DFT results

compound; symmetry; case; method; remark; result
gas-phase dissociation SbCl2(OMe)⁺ → SbCl(OMe) + Cl⁺; -; -; ωB97M-V//ωB97X-D3(BJ); not checked against measurements; dissociation energy D_0 6.71 eV
w-InN with a 180° domain wall on (21-30); -; IDB*-type boundary kinked every 2½ cells, advancing by displacement of its kinks, biaxially strained by -4% in the plane normal to the polar axis; HSE06 on r²SCAN+rVV10 geometries; "not checked against measurements; small changes of the gap are unreliable"; "calculated E_gap (of a single domain, on the supercell's k-mesh) 0.66 eV; calculated E_gap (with the walls, on the supercell's k-mesh) 0.73 eV; valence band maximum referenced to the monodomain VBM 0.00 eV; CBM relative to the single-domain CBM 0.07 eV"
zinc-blende Si0.5Ge0.5; -; F interstitial neighboring an O interstitial (F_i–O_i), ordered alloy, q = -1, point group Cs; PBEsol at r²SCAN's lattice; the defect has a further local mode, which wasn't calculated; "O–Si bond length at the defect (64-site supercell, single k-point) 1.642 Å; F–Si bond length at the defect (64-site supercell, single k-point) 1.805 Å"
an extra Al atom in amorphous Al2SiO5; -; charge +1, Fermi level at mid-gap, mean over cells' lowest sites; HSE06 on r²SCAN geometries; "not checked against measurements; a learned potential made the glass"; incorporation energy relative to an isolated Al atom -3.90 eV
Al_6 supported on the 0.25 ML (2×2) phase of hcp-bound O on Ru(0001); -; minimum-energy configuration found, non-reacted with the surface; PBEsol; "the same calculation in r2SCAN+rVV10 missed its lab check; a larger cell may hold a lower, longer shape; rests on an intact structure that is metastable against reacting with the surface"; "per-atom dissociation energy of the supported cluster into isolated adatoms 0.19 eV; reaction energy for cluster(N) → cluster(N−1) + isolated adatom, all adsorbed 0.26 eV; E_f/atom, referenced to the bulk metal -0.49 eV; E_bind per atom, free-atom reference (positive = stable) 4.30 eV; energy cost of dividing into two surface-bound clusters with 4 and 2 atoms 0.44 eV; energy cost of dividing into two surface-bound clusters with 3 and 3 atoms 0.40 eV"
isolated Fe⁰–Lu⁰ atom pair; -; lowest-energy electronic state found; scalar-relativistic r²SCAN; -; "HOMO eigenvalue at an interatomic distance of 0.7 Å -2.57 eV; HOMO eigenvalue at an interatomic distance of 0.8 Å -2.69 eV; HOMO eigenvalue at an interatomic distance of 0.9 Å -2.82 eV; HOMO eigenvalue at an interatomic distance of 1 Å -2.87 eV; HOMO eigenvalue at an interatomic distance of 1.1 Å -2.92 eV; HOMO eigenvalue at an interatomic distance of 1.2 Å -3.02 eV"
elementary step *Al(N(CH3)3) → *Al + *N(CH3)3 over Mo(110); -; -; optB88-vdW//rev-vdW-DF2; the same calculation in rev-vdW-DF2 missed its lab check; activation energy from the adsorbed reactant 0.91 eV
interstitial F at the Al3Sc(111)/Ru(0001) coincidence interface; -; areal solute density 1/0.87 nm⁻², commensurate 3:13 surface cells, θ = 16.1°, ε(Ru) = 2.7%, 2.7%; PBEsol; "the same calculation in r2SCAN missed its lab check; an idealized interface, with no sites tried inside the Ru; the conductor would break within itself first"; ΔW_sep per solute atom (Rice-Wang), solute on the Al3Sc fracture surface, negative for embrittlement -1.64 eV
ligand-loss step on Al/Rh-terminated RhAl(110) (Rh(CH3C(CH2)CH3)Cl2* → RhCl2* + CH3C(CH2)CH3*); -; -; rev-vdW-DF2; this method puts whole depositions too far uphill; reaction energy E_rxn, non-interacting separate adsorbates -0.22 eV
amorphous phase of InGaZnO4 (270 K/ps quench); -; In atom (bonded to 6 O at 2.06 to 2.49 Å), defect-free quenched configuration #5; LAK on r²SCAN geometries; "such values missed their lab check, which had only other elements; a learned potential made the glass"; ¹¹⁵In nuclear quadrupole coupling constant (C_Q) -226 MHz
HF2⁻-induced splitting of the Si–N bond of the water-solvated silicon nitride cluster Si(NHSiH3)F2-NHSiH3; -; microsolvated by 3 extra waters, 1 mol/L etchant, associative route; B3LYP-D4/C-PCM; "this method missed its lab check; ωB97M-V's Si-N barriers are far below those from measured etch rates"; Gibbs free energy rise ΔG (25 °C, between the two barrier-defining points of ωB97M-V) 34.8 kJ/mol
SiBr3N(CH3)2* → SiBr2N(CH3)2* + Br* on the Si-terminated C54-TiSi2(111) surface; -; -; rev-vdW-DF2; this method missed its lab check; "activation energy from the adsorbed reactant 0.54 eV; E_TS relative to the gas-phase reactant -0.20 eV"
amorphous TiO2 with 4.1 OH per 100 Å² of surface; -; "reaction [C6H5N]H* + Ti(NMe2)4 → [C6H5N]Ti(NMe2)3* + HNMe2 (Ti(NMe2)4 = tetrakis(dimethylamido)titanium) at a full inhibitor layer of aniline (bound by aniline + OH* → C6H6N* + H2O; 2.7 per nm²), 1.46 nm² surface unit cell"; HSE06-D3(BJ)//r²SCAN+rVV10; "not checked against measurements; one patch of a glass that a learned potential made"; "energy of the transition state with respect to the separated reactants -0.01 eV; activation barrier from the adsorbed state 1.30 eV; adsorbed-product state energy with respect to the isolated reactants -1.41 eV; ΔE, separated reactants → separated products -1.07 eV"
gas-phase reaction AlH2(iPr-amd) → AlH2(CH3) + CH3CH(CH3)NC(CH3)NCHCH3; -; iPr-amd: N,N'-diisopropylacetamidinate; ωB97M-V//PBE0-D3(BJ); "this method missed its lab check on main-group barriers; the saddle lies below the separated products; a bond opens before this saddle, over an unknown barrier"; one-step enthalpy of activation, 298 K 223.1 kJ/mol
a-InGaZnO (In:Ga:Zn = 5:1:6); -; "metal with a share of the trapped electrons at interstitial H (charge -1; with two electrons trapped on metals)"; r²SCAN ΔSCF; "not checked against measurements; a learned potential made the glass; without the cell's charged background, about 0.2 eV higher per unit of positive charge; most sites may ionize in a larger cell; some sites aren't minima in HSE06; most sites include a lasting rearrangement of the glass; most sites are probably less stable than at charge +1"; "site-averaged In 3d CLS (17 In sites, site BE minus mean In BE in the defect-free film) -0.36 eV; minimum In 3d core-level binding-energy shift over 17 In sites (relative to the In mean in the defect-free film) -0.64 eV; In 3d binding energy minus its mean over In atoms in the defect-free film, highest of 17 sites where the atom in question is In -0.11 eV; In 3d XPS binding-energy shift from the element's average in the defect-free film (mean over the 9 sites 3-fold coordinated by O) -0.38 eV; In 3d XPS binding-energy shift from the element's average in the defect-free film (mean over the 8 sites 4-fold coordinated by O) -0.34 eV; site-averaged Zn 2p CLS (7 Zn sites, site BE minus mean Zn BE in the defect-free film) -0.07 eV"
cubic PtAl2 (platinum dialuminide); Fm-3m, #225; interstitial O diffusion, P_H2O = P_H2 = 1 bar, hypothetical dilute solution with compound formation suppressed; PBEsol + harmonic transition-state theory on rescaled r²SCAN geometries and vibrations; "not checked against measurements; a lower, broken-up form of the interstitial isn't counted"; "log10 permeability in atoms/(m·s) at 100 °C 6.2; log10 permeability in atoms/(m·s) at 400 °C 12.6; log10 permeability in atoms/(m·s) at 800 °C 15.7"
bare Cu(111) surface; -; "reaction [C2H5S]* + Hf(NMe2)4 → NMe2* + [C2H5S]Hf(NMe2)3 (Hf(NMe2)4 = tetrakis(dimethylamido)hafnium) at a full inhibitor layer of ethanethiol (bound by EtSH → C2H5S* + ½ H2; 6.1 per nm²), 1.48 nm² surface unit cell"; rev-vdW-DF2//r²SCAN+rVV10; "not checked against measurements; a higher saddle may lie on the way; a surface atom is drawn up, over an unknown barrier; an inhibitor lifts off the surface, over an unknown barrier; from a constrained structure, not a true saddle; includes a rearrangement of the surface; the top may be a constrained point on the way into the layer"; energy of the transition state with respect to the separated reactants 2.23 eV
zinc-blende boron phosphide; -; Y atom occupying a B lattice site (YB); HSE06; "not converged with the cell's size; a charge may not be stable"; "(+/2+) defect level above the top of the valence band 0.27 eV; (+/2+) defect level below the bottom of the conduction band 1.69 eV"
tetragonal (P42/nmc) ZrO2 with uncompensated O vacancies on 1.56% of the O sites; -; epitaxially constrained to the polar phase's 0% biaxially strained (001) plane, in its own most stable orientation, Zr32O63 cell; r²SCAN+rVV10; not checked against measurements; "smallest pseudocubic lattice constant 5.061 Å; b_pc (a_pc ≤ b_pc ≤ c_pc) 5.074 Å; length of the longest pseudocubic cell edge 5.270 Å"
otherwise H-terminated Si(001)-(2×1); -; reaction GeH3CH3(g) → GeH2CH3* + H* (dissociative adsorption) at the two atoms of one dimer (bare Si and bare Si), surface cell area 2.36 nm²; HSE06-D3(BJ)//r²SCAN+rVV10 with a CCSD(T) cluster correction; not checked against measurements; "adsorption energy before reaction, E(adsorbed) − E(separated) -0.45 eV; energy of the product relative to the separated reactants -2.59 eV"
N(CH3)3 adsorbed on CoAl(110) exposing both Al and Co atoms; -; -; r²SCAN+rVV10//rev-vdW-DF2; "the same calculation in rev-vdW-DF2 missed its lab check on binding energies; the slab's lower magnetic state isn't used"; "free energy of adsorption with harmonic vibrational contributions at 200 °C and 10 Pa 0.30 eV; free energy of adsorption with harmonic vibrational contributions at 300 °C and 10 Pa 0.55 eV; free energy of adsorption with harmonic vibrational contributions at 400 °C and 10 Pa 0.79 eV"
rocksalt-structured ZnO with 8.33% of its cation sites taken by Li and 8.33% by Ga; -; zero stress, one Zn40Li4Ga4O48 special quasirandom structure (SQS); PBEsol; the same calculation in r2SCAN+rVV10 missed its lab check; ΔE relative to wurtzite 152.4 meV per formula unit
OH-terminated a-Al2O3 with 3.6 HCl/nm² adsorbed (rearranged structure); -; surface unit cell of 1.11 nm²; r²SCAN+rVV10; "a rebuilt layer, which a real surface needn't reach; one patch of a glass that a learned potential made"; "mean QTAIM (Bader) atomic charge in the starting surface, surface Al subsequently bonded to 1 added Cl 2.58 e; ⟨q_Bader⟩ after modification, surface Al coordinated by 1 added Cl 2.57 e; mean Al–O back-bond length before modification, for back bonds that stay intact, surface Al bonded to 1 of the added Cl 1.838 Å; final mean length of surviving Al–O back bonds at surface Al coordinated by 1 added Cl 1.831 Å"
the gas-phase reaction InBr3(thf) → InBr3 + THF; -; thf: tetrahydrofuran; PBE0-D3(BJ); this method missed its lab check; "BDE at 298 K 96.5 kJ/mol; entropy of reaction at 298 K and 1 bar 157 J/(mol K)"
gaseous TiH2; -; name: titanium dihydride; PBE0-D3(BJ)//ωB97X-D3(BJ); "not checked against measurements; a ground state's spin is unsure; not a one-electron transition, so may not be a spectrum's first strong band"; anion VDE 0.74 eV
aqueous [Cr(C6H5O7)(H2O)3]; -; "octahedral, quartet, ligand bound by 1 alcohol O and 2 carboxyl O, protonated at carboxyl O; ligand, in any protonation state: citrate"; ωB97M-V/SMD//B3LYP-D4 with 12 explicit outer waters; -; summed IAO partial charge of the outer waters 0.17 e
HBr + Si(OH)3(OAl(OH)2(H2O)) → Si(OH)4 + AlBr(OH)2(H2O) (in water); -; 1 M undissociated species in pure water, implicit solvent only; LC-ωPBE-D3(BJ)/SMD//B3LYP-D4; checked against only a few measurements; free energy of reaction ΔG_r (T = 25 °C) -21.4 kJ/mol
gas-phase dissociative electron attachment e⁻ + SiMe2F → SiMeF + CH3⁻; -; -; ωB97M-V//ωB97X-D3(BJ); not checked against measurements; thermochemical threshold at 0 K 2.16 eV
Si at the Ir(111)/β-Si3N4(0001) coincidence interface; -; one solute atom per 1.60 nm², with Si3N4 strained 3.2% and 3.2% to fit a 25:3 surface-cell match at 30° rotation; r2SCAN; "not checked against measurements; an idealized interface, with no sites tried inside the Si3N4"; free-surface segregation energy of a solute from a substitutional site in bulk Ir to the Ir fracture surface (negative if bound) -0.89 eV
monoclinic hafnium dioxide; -; F atom occupying an O lattice site neighboring a H interstitial (F_O–H_i), energetically preferred configuration in each charge state; r2SCAN; "the pair may not be bound; not checked against measurements"; "minimum principal component of the elastic dipole tensor, charge state +2, Fermi level at the valence band maximum (positive for expansion) -4.8 eV; intermediate principal component of the defect elastic dipole in charge state +2, Fermi energy at the valence-band maximum, positive for a defect that expands the host 1.7 eV; largest principal elastic dipole component, q = +2, Fermi level referenced to and set at the VBM (positive sign for lattice dilation) 9.0 eV"
SiCl2 adsorbed on Si-terminated tetragonal MoSi2(112) precovered with 3.2 CH per nm²; -; 1.24 nm² cell; r²SCAN+rVV10//rev-vdW-DF2; "the same calculation in rev-vdW-DF2 missed its lab check on clean surfaces; the surface itself rearranges"; "chemisorption or physisorption energy (negative if bound) -2.71 eV; change in adsorption energy relative to the clean surface (positive = weaker binding) -0.20 eV"
the gas-phase reaction SnCl2(OH)2 → SnCl2(OH) + OH; -; -; CCSD(T)//PBE0-D3(BJ); not checked against measurements; BDE at 298 K 364.8 kJ/mol